First-principles data

## NiPtAu<sub>8</sub> (space group P4/m)
HSE06 hybrid DFT results
Γ-point frequency of the computational cell's topmost phonon branch: 157.4 1/cm
mixing energy relative to PtAu<sub>4</sub> and NiAu<sub>4</sub> in the I4/m structure: -1.730 meV per atom

## Rb<sub>2</sub>MnPbS<sub>4</sub> (space group I-42m)
AM05 results
remark: not the ground state; doubtful: it includes the strain energy of another functional's geometry
formation enthalpy: -0.57 eV/atom

## NiPtF<sub>6</sub> (space group R-3)
optB86b-vdW results
magnetization M: 0.25 μB/atom
lab value: saturation moment per atom = 0.136 μB (LiSbF6 type, 4.2 K, magnetization vs 1/H)

## In2Ga4P3As3 (space group P3m1)
PET-OMat-S (machine-learned potential) results
cell volume per atom: 24.2 A^3/atom

## BS (space group Fmm2)
DFT-LDA results
cell volume per atom: 13.2 A^3/atom

## V<sub>3</sub>Cr<sub>4</sub>W<sub>5</sub> (space group Imm2)
DFT (PBEsol) results
formation enthalpy: -0.03 eV/atom

## InBNP (space group Pmc2<sub>1</sub>)
r2SCAN meta-GGA results
mass density: 5.130 g cm⁻³
⟨d<sub>NN</sub>⟩: 1.847 Å
cell length a: 3.399 Å
cell parameter along the b axis: 6.228 Å
lattice constant c: 5.217 Å
mean bond length between the In site and its 2 nearest neighbours: 2.209 Å

## Ga<sub>3</sub>BP<sub>4</sub> (space group R3m), -1% uniaxial strain along [0001]
PET-MAD-S 1.6 (machine-learned potential) results
E<sub>strained</sub> − E<sub>unstrained</sub>: 1.135 meV per atom
uniaxial stress (tension positive): -2.022 GPa

## Ga2Al2N3As (space group Cmm2)
SCAN results
remark: doubtful: it includes the strain energy of another functional's geometry
formation enthalpy: -0.65 eV/atom

## TaWV<sub>2</sub>Ge<sub>2</sub> (space group P4mm)
r2SCAN meta-GGA results
lowest ω<sub>opt</sub>(Γ) (< 0 if imaginary): 73.41 1/cm

## PtF4 (space group Fdd2)
DFT (PBEsol) results
remark: without LO-TO splitting
highest Γ-point phonon frequency: 663 1/cm

## 2H-tungsten ditelluride, -1.6% uniaxial strain along [0001]
r²SCAN+rVV10 results
average lateral strain: 0.124 %

## Ga2BP3 (space group Cmc21), +1.5% uniaxial strain along [010]
r2SCAN meta-GGA results
static relative permittivity: 11.1

## ScHfRuCo (space group F-43m)
MACE-MPA-0 (machine-learned potential) results
B<sub>0</sub>: 155 GPa

## CsBrF<sub>2</sub> (space group R-3m), +0.75% biaxial strain in the (0001) plane
MS0 results
calculated band gap: 3.85 eV

## VTaCN (space group P-6m2)
HSE06 hybrid DFT results
calculated band gap: 0.00 eV

## Sc<sub>2</sub>Mn<sub>2</sub>Ni<sub>3</sub>Rh (space group Fmmm)
HSE06 hybrid DFT results
remark: doubtful: the cell isn't fully relaxed
magnetization M: 1.24 μB/atom

## RhPt<sub>2</sub>NiAl<sub>4</sub> (space group Cmmm)
PET-OMat-S (machine-learned potential) results
lowest ω<sub>opt</sub>(Γ) (< 0 if imaginary): 66.76 1/cm

## Ba2AuIn3 (space group Cm), -1.5% biaxial strain in the (001) plane
DFT (PBEsol) results
density of states within about 0.2 eV of the Fermi energy: 0.701 states/eV per atom
E<sub>strained</sub> − E<sub>unstrained</sub>: 2.900 meV per atom
mean in-plane stress σ<sub>∥</sub> (positive = tensile): -1.105 GPa

## BaSrAu<sub>2</sub>Si<sub>4</sub>P<sub>6</sub> (space group Pm)
r²SCAN+D3(BJ) results
remark: doubtful: it includes the strain energy of another functional's geometry
formation enthalpy: -0.53 eV/atom

## K2PCl5 (space group I4mm)
HSE06+BSE results
E<sub>b</sub>^exc of the direct-exciton ground state: 1.235 eV
E<sub>X</sub> (lowest bright state): 3.115 eV
refractive index at 589 nm including excitonic effects: 2.041

## ZrGe<sub>2</sub>O<sub>6</sub> (space group P-31m)
WC results
calculated band gap: 3.51 eV

## LiAgSO<sub>4</sub> (space group I-4)
HSE06 hybrid DFT results
remark: without LO-TO splitting
highest Γ-point phonon frequency: 1099 1/cm

## Ca<sub>4</sub>NAsTe (space group Cmcm)
PET-OMat-S (machine-learned potential) results
formation enthalpy: -1.26 eV/atom